First-principles data

LDA + Landauer transport predicts that the Σ3 (112) symmetric tilt grain boundary about the [1-10] axis in CsCl-type NiAl, with Mn substituting for Al (1.24 solute atoms per nm²) (remark: the same calculation in r2SCAN missed its lab check on pure metals' clean boundaries; what a magnetic solute adds depends strongly on the functional; may not be converged) has a Δγ_GB (specific resistance change from the clean GB) of 0.082 fΩ m², a specific resistance (resistance × area) of 0.356 fΩ m², an average electron reflection coefficient of 27.2 % and an area-normalized Landauer conductance of 0.7654 ×10¹⁵ S/m².
ωB97M-V//ωB97X-D3(BJ) predicts that the dissociation of CHFCl⁻ into CFCl and H⁻ in the gas phase (remark: not checked against measurements) has a ΔE_diss(0 K) of 3.55 eV.
optB88-vdW//rev-vdW-DF2 predicts that the Si-terminated hexagonal MoSi2(10-11) surface with a layer of adsorbed F atoms (1.07 nm² cell) (remark: not checked against measurements) has an integral formation energy per adsorbate at 0.9 nm⁻², referred to gaseous F2 of -4.00 eV.
r2SCAN on r2SCAN+rVV10 geometries predicts that a surface F atom (bonded to 2 Hf; 0.9 Å below the surface's top heavy atom; one of 9 alike) of fluorinated (-111) surface of monoclinic HfO2 with 18.3 F atoms per nm² (remark: the surface is metastable, as it has a lower form) has a ground-state Bader charge of F of -0.72 e, a F Bader charge (core-hole state, incl. hole charge) of -0.01 e and a spread of initial-state F 1s binding-energy shifts over like sites (maximum minus minimum) of 0.50 eV.
ωB97X-D3(BJ) predicts that gaseous Sn(NH2)3⁺ (singlet, cation of: triamidotin) (remark: a structure keeps a stray imaginary mode) has a central atom–ligand distance d(Sn–N) of 1.924 Å and a ∠N–Sn–N of 120 degrees.
DD-r2SCAN gives Na replacing Ga in alpha-GaN (net spin 2 μB at charge 0 and 1 μB at charge -1) (remark: such values missed their lab check) a relaxation energy in charge state 0, from the equilibrium geometry of charge state -1 of 0.54 eV, a HR factor, q = 0, starting at the q = -1 geometry of 13, an effective phonon energy ħΩ in charge state 0, along the 0/-1 configuration coordinate of 34 meV, a relaxation energy in charge state -1, from the equilibrium geometry of charge state 0 of 0.63 eV, a HR factor, q = -1, starting at the q = 0 geometry of 14 and an effective phonon energy ħΩ in charge state -1, along the 0/-1 configuration coordinate of 38 meV.
PBEsol on r2SCAN geometries predicts that the recoil ejection of O from the surface of initially bare W(110), then modified (added O: 1.2 per nm²) (kick along the outward normal to the O atom, which has 3 O-W bonds to the surface and is outermost, 0.85 nm² cell at 0 K) (remark: the same calculation in r2SCAN missed its lab check on differences between elements' cohesive energies) has a frozen-geometry removal energy E_rem of neutral O of 7.91 eV.
RPBE//rev-vdW-DF2 gives CO* on Rh(111) at a CO precoverage of 4.0 nm⁻² (1.01 nm² cell) (remark: the same calculation in rev-vdW-DF2 missed its lab check on clean surfaces) an adsorption energy (negative values indicate binding) of -1.39 eV and an E_ads − E_ads(clean surface), positive if weaker of 0.19 eV.
DFT-HSE06 predicts that Mn replacing La in hexagonal La2O3 (net spin 1 μB at charge +3 and 2 μB at charge +2) (remark: the spin is unsure; may be a broken-symmetry spin state; from an extrapolated curve; such values missed their lab check) has a relaxation energy in charge state +3, from the equilibrium geometry of charge state +2 of 0.99 eV and a HR factor, q = +3, starting at the q = +2 geometry of 36.
PBE0-D3(BJ)/SMD//B3LYP-D4 gives Ge–Si bond cleavage in Ge(SiH3)(OH)2-SiH3 (SiGe cluster model) by HO2⁻ in aqueous solution with the anion's O–O bond left intact (3 further explicit waters, etchant at 1 mol/L, an alternative to the lowest path found, associative path) (remark: this method missed its lab check; rough, as a constrained structure stands in for a saddle; ωB97M-V's barriers for Ge and SiGe are far above those from measured etch rates) a Δ‡G at 25 °C (greatest increase from the reactants or any preceding local minimum) of 83.5 kJ/mol.
r2SCAN with HSE06 band edges + a polaron self-interaction correction predicts that Zn replacing Ti in tetragonal BaTiO3 (in the growth that favours it most, with chemical potentials relative to the elements of -2.18 eV for Zn and -8.88 eV for Ti) (remark: the perfect host is probably unstable at 0 K; not checked against measurements) has a formation energy at the VBM for charge state -1 of 2.91 eV.
ωB97X-D3(BJ) gives gaseous RuHF⁻ (quartet, anion of: fluorohydridoruthenium) a r(Ru-H) of 1.713 Å, a r(Ru-F) of 2.002 Å and a bond angle ∠(F–Ru–H) of 180 degrees.
DD-PBE0 gives interstitial hydrogen in low-density amorphous InGaZnO4 (5.24 g/cm³) (remark: a learned potential made the glass; the activation energy is too high, to judge by measurements) a standard deviation over samples of the barrier to long-range migration out of the deepest site, charge state +1 of 0.18 eV.
r2SCAN+rVV10 predicts that (La,Ge):ZrO2, tetragonal P42/nmc, 6.25% La plus 3.12% Ge cation-site substitution with compensating vacancies on 1.56% of O sites (stress-free, one quasi-random Zr29La2GeO63 cell) has a density (ρ) of 6.083 g/cm3 and an effective phonon frequency of the polar modes of 238 cm-1.
r2SCAN+rVV10 gives a free-standing (110)-cut slab of CaF₂-type CeO2 (Fm-3m) containing 8 cation planes (with 1 × (O replaced by 2 Cl) on each face per 42 Å² cell) (remark: not checked against measurements) an average bond distance of surface chlorine coordinated by 1 cation of 2.57 Å, a ⟨q_Bader⟩ for surface Cl coordinated by 1 cation of -0.59 e, an average metal–chlorine bond distance for surface Cl bonded to 3 cations of 2.92 Å, a ⟨q_Bader⟩ of surface Cl_3c of -0.67 e, an average metal–oxygen bond distance for surface O bonded to 3 cations of 2.25 Å and a ⟨q_Bader⟩ of surface O_3c of -1.12 e.
r2SCAN+rVV10 gives the reaction Si-N + H2S → Si-SH + H-N of one molecule with one Si-N bond in hydrogenated amorphous silicon carbonitride (a-SiCN:H, 39 at.% H, Si36N22C28H54 cell) (at one 1.75 Å bond picked as typical, with the attacked Si bonded to 1 N and 3 C, and the leaving N to 3 Si at angles of 119° and 143° to the bond, at the transition state) (remark: the glass is a bond-switching model) a net charge on the attacked Si by Bader partitioning of 2.69 e, a Bader charge of the leaving nitrogen of -2.17 e, a q_Bader(S of the molecule) of -0.39 e and a Bader effective charge of the H atom that undergoes transfer of 0.32 e.